Calculated properties

InAc4Te3 (space group Pm-3m) by r²SCAN+rVV10 → elongation of the Wulff polyhedron 1, flatness of the crystal's equilibrium form 1, Wulff-averaged surface energy 0.622 J/m2, formation energy of a 5 nm nanoparticle -1.293 eV per atom
CuNbTi (space group P4/nmm) by DFT-r2SCAN → elongation of the Wulff polyhedron 1.01, flatness of the crystal's equilibrium form 1, percentage of total facet area from the dominant form in the equilibrium morphology 37 %, Wulff-averaged surface energy 2.14 J/m2, formation energy of a 5 nm nanoparticle 0.183 eV per atom, sphericity of the Wulff shape 0.96
CoFe5 (space group Cmmm) by DFT-r2SCAN → elongation of the Wulff polyhedron 1.02, flatness of the crystal's equilibrium form 1.01, Wulff-averaged surface energy 2.668 J/m2, formation energy of a 5 nm nanoparticle 0.151 eV per atom, sphericity of the Wulff shape 0.98
Er2CaTe4 (space group P2/m) by r²SCAN+rVV10 → elongation of the Wulff polyhedron 1.13, flatness of the crystal's equilibrium form 1.059, percentage of total facet area from the dominant form in the equilibrium morphology 54 %, Wulff-averaged surface energy 0.51 J/m2, formation energy of a 5 nm nanoparticle -1.560 eV per atom, sphericity of the Wulff shape 0.87
ZrHf3O (space group Cm) by DFT-r2SCAN → elongation of the Wulff polyhedron 1.02, flatness of the crystal's equilibrium form 1.033, percentage of total facet area from the dominant form in the equilibrium morphology 20 %, Wulff-averaged surface energy 1.92 J/m2, formation energy of a 5 nm nanoparticle -0.859 eV per atom, sphericity of the Wulff shape 0.94
Cu5Na2Si4O14 (space group P-1) by DFT-r2SCAN (remark: with most of the surface rearranged) → elongation of the Wulff polyhedron 1.1, flatness of the crystal's equilibrium form 1.32, percentage of total facet area from the dominant form in the equilibrium morphology 32 %, Wulff-averaged surface energy 0.81 J/m2, formation energy of a 5 nm nanoparticle -1.901 eV per atom, sphericity of the Wulff shape 0.86
Zr4TaN4 (space group I4/m) by DFT-r2SCAN → elongation of the Wulff polyhedron 1, flatness of the crystal's equilibrium form 1.02, percentage of total facet area from the dominant form in the equilibrium morphology 62.8 %, Wulff-averaged surface energy 1.75 J/m2, formation energy of a 5 nm nanoparticle -1.458 eV per atom, sphericity of the Wulff shape 0.82
Al2GeS (space group I-42d) by r²SCAN+rVV10 → elongation of the Wulff polyhedron 1.1, flatness of the crystal's equilibrium form 1, percentage of total facet area from the dominant form in the equilibrium morphology 45 %, Wulff-averaged surface energy 0.95 J/m2, formation energy of a 5 nm nanoparticle -0.336 eV per atom, sphericity of the Wulff shape 0.95